* CaLaAgSn (F-43m, #216): DFT (r2SCAN) ε_2 at 0.5 eV excluding the intraband (Drude) term 28, ε_2 at 0.75 eV excluding the intraband (Drude) term 16, ε_2 at 1 eV excluding the intraband (Drude) term 14, ε_2 at 1.25 eV excluding the intraband (Drude) term 19, ε_2 at 1.5 eV excluding the intraband (Drude) term 20, ε_2 at 2 eV excluding the intraband (Drude) term 18
* K2Tl2OsO6 (C2/m, #12): DFT (r2SCAN) distance to the convex hull 36 meV per atom, cohesion energy 4.06 eV per atom, D_calc 6.26 g/cm³, ΔE_f with SOC -1.216 eV per atom
* TiTaPdAu (P4mm, #99): DFT (r2SCAN) CIELAB lightness L* 81, a* -3, CIE 1976 b* coordinate 8, CIELAB chroma 9
* WMo2 (P-1): DFT (r2SCAN) average interband contribution to Im(ε) in the 800–2500 nm range 20